BLYP predicts that SrLaAgSeTe$_{2}$ in Cmcm has an electron effective mass of 0.78 m₀.

EV93 predicts that ordered Sc$_{0.4}$In$_{0.2}$Al$_{0.4}$N in R3m has an electron effective mass of 0.51 m₀.